Calculated properties

Within LDA + Kubo-Greenwood on PBEsol geometries, a random distribution of Ge on the Si sublattice of CoSi2 (cobalt disilicide) [Fm-3m] (5.8 defects per 100 lattice sites, i.e. 9% of the Si sublattice, static lattice, directionally averaged) (remark: not checked against measurements; the extrapolation to zero broadening is over 20% unsure; may be somewhat high, as the method gives the perfect crystal a resistivity too) is found to have a residual electrical resistivity of 1.5 μΩ·cm and a concentration-normalised residual resistivity of the defects of 0.26 μΩ cm per % of sites. Within LDA + Kubo-Greenwood on PBEsol geometries, a random distribution of B on the C sublattice of TaC (tantalum(IV) carbide) [Fm-3m] (2.9 defects per 100 lattice sites, i.e. 6% of the C sublattice, static lattice, directionally averaged) (remark: not checked against measurements; the extrapolation to zero broadening is over 20% unsure) is found to have a residual electrical resistivity of 2.1 μΩ·cm and a concentration-normalised residual resistivity of the defects of 0.73 μΩ cm per % of sites. Vacancies created by randomly removing Al atoms in Al2Y [Fd-3m] (5.9 defects per 100 lattice sites, i.e. 9% of the Al sublattice, static lattice, directionally averaged) was studied in PBEsol + Kubo-Greenwood (remark: not checked against measurements), where its residual electrical resistivity equals 106 μΩ·cm and its concentration-normalised residual resistivity of the defects equals 18 μΩ cm per % of sites. a-IrAl (quenched from the melt, no thermal motion) was studied in r2SCAN + Kubo-Greenwood on PBEsol geometries (remark: this method missed its lab check on glasses; a learned potential made the glass), where its residual electrical resistivity equals 210 μΩ·cm. Within r2SCAN + Kubo-Greenwood on PBEsol geometries, H atoms randomly occupying interstitial sites in WSi2 (tungsten silicide) [I4/mmm] (defect-to-lattice-site ratio 12.2:100, frozen ions, orientationally averaged) (remark: not checked against measurements; the host has few or slow carriers, so it may be off severalfold) is found to have a residual electrical resistivity of 15.2 μΩ·cm and a concentration-normalised residual resistivity of the defects of 1.2 μΩ cm per % of sites. a-Ta30Ti45N25 (quenched from the melt, no thermal motion) was studied in PBEsol + Kubo-Greenwood (remark: the same calculation in r2SCAN missed its lab check on glasses; one sample is partly crystalline; a learned potential made the glass), where its residual electrical resistivity equals 185 μΩ·cm. Within PBEsol + Kubo-Greenwood, a-W65O35 (quenched from the melt, no thermal motion) (remark: the same calculation in r2SCAN missed its lab check on glasses; its elements have begun to separate, so it may depend on the cell's size; not fully relaxed; a learned potential made the glass) is found to have a residual electrical resistivity of 237 μΩ·cm. Within r2SCAN + Kubo-Greenwood on PBEsol geometries, atomic site-swapping disorder in Al3Ti (titanium trialuminide) [I4/mmm] (Strukturbericht D022, LRO S = 0.75 vs. 1 for complete order and 0 for random site occupancy, directional average without thermal displacements) (remark: not checked against measurements) is found to have a residual electrical resistivity of 158 μΩ·cm. A random distribution of P on the Co sublattice of Co (cobalt metal) [P63/mmc] (concentration of 12.0 per 100 lattice sites, magnetic moments initialized parallel, no lattice vibrations, isotropic average, spin-up and spin-down channels conducting in parallel) was studied in PBEsol + Kubo-Greenwood (remark: not checked against measurements; spin mixing could raise it), where its residual electrical resistivity equals 75.4 μΩ·cm and its concentration-normalised residual resistivity of the defects equals 6.3 μΩ cm per % of sites. a-Ru80P20 (quenched from the melt, no thermal motion) was studied in LDA + Kubo-Greenwood on PBEsol geometries (remark: the same calculation in r2SCAN missed its lab check on glasses; a learned potential made the glass), where its residual electrical resistivity equals 124 μΩ·cm. A random distribution of Si on the Ta sublattice of Ta2N (tantalum heminitride) [P-3m1] (6.1 defects per 100 lattice sites, i.e. 9% of the Ta sublattice, static lattice, directionally averaged) was studied in PBEsol + Kubo-Greenwood (remark: not checked against measurements; many defects may have changed form on relaxing; a cell changed shape, which a film might not allow), where its residual electrical resistivity equals 64.8 μΩ·cm and its concentration-normalised residual resistivity of the defects equals 11 μΩ cm per % of sites. Within r2SCAN + Kubo-Greenwood on PBEsol geometries, a random distribution of O on the C sublattice of WC (tungsten monocarbide) [P-6m2] (5.9 defects per 100 lattice sites, i.e. 12% of the C sublattice, static lattice, directionally averaged) (remark: not checked against measurements; over 15% unsure, as the sampled cells differ) is found to have a residual electrical resistivity of 14.8 μΩ·cm and a concentration-normalised residual resistivity of the defects of 2.5 μΩ cm per % of sites.